r²SCAN+rVV10 predicts that LaCuSiTe4 (space group Ama2) has a formation energy of -0.71 eV/atom.
r²SCAN+rVV10 gives CsZr3F13 (space group P63mc) a formation energy of -3.97 eV/atom.
r²SCAN gives Ag2SiO3(O2) (space group I41/a) a formation energy of -1.13 eV/atom.
HSE06+D3 gives PtGa2SiS6 (space group P21/c) a formation energy of -0.71 eV/atom.
r²SCAN+rVV10 predicts that ZnSnSb2 (zinc tin antimonide) (space group P-42c) has a formation energy of -0.08 eV/atom.
r²SCAN predicts that PbCu2O2 (space group C2/c) has a formation energy of -0.79 eV/atom.
r²SCAN+D4 gives LaTaN2S (space group P4mm) a formation energy of -1.74 eV/atom.
r²SCAN predicts that L12 NbRh3 has a formation energy of -0.57 eV/atom.
r²SCAN+U predicts that β-sodium manganese dioxide has a formation energy of -2.05 eV/atom.
r²SCAN+rVV10 predicts that Fe3Zn3As4 (space group P-6m2) has a formation energy of -0.08 eV/atom.
r²SCAN+rVV10 predicts that Fe2Au5As3 (space group Fmmm) has a formation energy of 0.17 eV/atom.
r²SCAN gives Mn5GaSe8 (space group F-43m) a formation energy of -0.79 eV/atom.
r²SCAN+U gives Mg3Ti3O8 (space group C2/m) a formation energy of -3.01 eV/atom.
r²SCAN+U predicts that DyNiPtO4 (space group P21/c) has a formation energy of -2.00 eV/atom.
r²SCAN gives BaCu3Ga5 (space group P4/mbm) a formation energy of -0.25 eV/atom.
r²SCAN gives In2AlO4 (space group P21/m) a formation energy of -2.23 eV/atom.
r²SCAN gives AlOsO4 (space group P-421m) a formation energy of -2.02 eV/atom.
HSE06+D3 predicts that As2O3 (space group P321) has a formation energy of -1.11 eV/atom. When As2O3 (phase not stated) is measured, the formation enthalpy is -157 kcal/mol (298 K).
HSE gives Fe9F31 (space group P1) a formation energy of -2.37 eV/atom.
r²SCAN+rVV10 predicts that ZrTa2O7 (space group P1) has a formation energy of -3.30 eV/atom.
r²SCAN predicts that Y2CoVN4 (space group P21) has a formation energy of -1.23 eV/atom.
r²SCAN predicts that NaMnCrTe3 (space group P-6c2) has a formation energy of -0.63 eV/atom.
r²SCAN+U predicts that AlVO2(BO3) (space group Pmma) has a formation energy of -2.73 eV/atom.
r²SCAN gives Lu2FeCoC2 (space group P42/mcm) a formation energy of -0.38 eV/atom.
r²SCAN+U predicts that La2CuAlO6 (space group R32) has a formation energy of -2.97 eV/atom.
r²SCANh gives CuAuS2 (space group C2/m) a formation energy of -0.14 eV/atom.
r²SCAN+rVV10 gives Cu2Ta2Se5 (space group P2) a formation energy of -0.66 eV/atom.
r²SCAN gives Zr3OsB4 (space group Pmmm) a formation energy of -0.91 eV/atom.
r²SCAN+U+rVV10 gives AgVO2(NO3) (space group P21/m) a formation energy of -1.12 eV/atom.
r²SCAN gives Ti2MnFeRuCu (space group P4/nmm) a formation energy of -0.36 eV/atom.
r²SCAN predicts that Al4O5 (space group P-1) has a formation energy of -3.00 eV/atom.
r²SCAN predicts that Fe2Co3Sb (space group P-3m1) has a formation energy of -0.04 eV/atom.